1. Fe₁₄AlSn (Cmmm, No. 65): DFT-PBEsol volume 11.6 Å³ per atom
2. Cu₂ZnGeS₂Se₂ (C2, No. 5): hybrid DFT (HSE06) density 4.960 g/cm³, mean distance to the nearest neighbour 2.310 Å, lattice constant a 12.24 Å, lattice constant b 5.439 Å, lattice constant c 5.451 Å, β of the conventional cell 116.0 °
3. 1T-PdSe₂, -2.4% uniaxial strain along [0001]: hybrid DFT (HSE06) density of states within about 0.2 eV of the Fermi level 0.294 states/eV per atom, mean Fermi velocity 5.292 10⁵ m/s
4. MgAlInHfO₆ (R3, No. 146): DFT-PBEsol bulk modulus 181 GPa
5. Al₃GaP₄S₁₂Se₄ (P1, No. 1), -0.5% biaxial strain in the (001) plane: DFT (r2SCAN) hole mass (harmonic mean over directions) 0.941 m_e, energy relative to the unstrained cell 0.249 meV/atom, mean in-plane stress, positive in tension -0.278 GPa
6. SnPb3O6 (R3): r2SCAN+rVV10 (remark: doubtful: two programs disagree under rev-vdW-DF2) mean electron effective mass 0.78 electron masses
7. Zr₁₀MoW (P1̄, No. 2): hybrid DFT (HSE06) (remark: doubtful: it includes the strain energy of another functional's geometry) formation energy 0.09 eV per atom
8. TaNbMo₂ (Pmmm, No. 47): DFT-PBEsol volume 16.3 Å³ per atom
9. SiAsS₃ (C2/m, No. 12): rev-vdW-DF2 mean electron effective mass 0.53 electron masses
10. BaLi₂GeS₄ (I4̄, No. 82): DFT (LDA) (remark: doubtful: it includes the strain energy of another functional's geometry) energy relative to the I-42m order 203.8 meV/atom
11. GaBr2I (P63/mmc): DFT-PBEsol (remark: doubtful: it relaxed to a cell whose proportions differ from the given one's by over 8%) static dielectric constant 15.5
12. Cu₂CoSn (R3m, No. 160), at 2.5 GPa: DFT (r2SCAN) net magnetic moment 0.42 μB per atom
13. corundum-type Ga₂O₃, +4.5% shear strain between [11-20] and [1-100]: hybrid DFT (HSE06) calculated band gap 4.49 eV [lab value: unstrained Ga2O3 (α, corundum, R-3c): band gap = 5.1 eV]
14. WSnS2Se2 (P3m1): rev-vdW-DF2 volume 21.9 Å³ per atom
15. Ni₂W₂Si₃Ge (P4mm, No. 99), +4.5% shear strain between [100] and [001]: r2SCAN+SOC density of states within about 0.2 eV of the Fermi level 0.672 states/eV per atom
16. V₂NiRu₇Si₆ (Fmm2, No. 42): DFT (r2SCAN) lattice constant a 8.221 Å, lattice constant b 8.230 Å, lattice constant c 11.80 Å, density 8.624 g/cm³, mean distance to the nearest neighbour 2.434 Å, shortest distance from V to its first shell of neighbours 2.480 Å
17. Heusler MnCo₂Si (Fm3̄m, No. 225), +2% biaxial strain in the (111) plane: MS-PBEl calculated band gap 0.00 eV [lab value: unstrained MnCo2Si (full-Heusler, Fm-3m): band gap = 0 eV (metallic, no gap)]
18. Ag₈Al₃Ga₃ (Pm, No. 6), Pm order with 67% unlike pairs: DFT (r2SCAN) density of states within about 0.4 eV of the Fermi level 0.268 states/eV per atom
19. ZnTi2O4 (Fd-3m): MACE-MPA-0 (machine-learned potential) volume 11.2 Å³ per atom
20. cubic perovskite SrTaO₃ (Pm3̄m, No. 221): r2SCAN+rVV10 formation energy -3.18 eV per atom
21. Nb₂Ta₂S₇Te (Pm, No. 6): r2SCAN+D3(BJ) calculated band gap 0.00 eV
22. Pd₇Cu (I4/mmm, No. 139), on the lattice of Ag7Cu: SevenNet-l3i5 (machine-learned potential) elastic constant C44 32.65 GPa, Poisson's ratio (Hill average) 0.345, longitudinal speed of sound in a polycrystal 3.025 km/s, transverse speed of sound in a polycrystal 1.472 km/s, elastic Debye temperature 190.2 K
23. CdInGaGeN₄ (I4̄, No. 82), -3% uniaxial strain along [100]: LAK mean electron effective mass 0.14 electron masses
24. Ti₄CoCu (P4/mmm, No. 123): MACE-MPA-0 (machine-learned potential) bulk modulus 155 GPa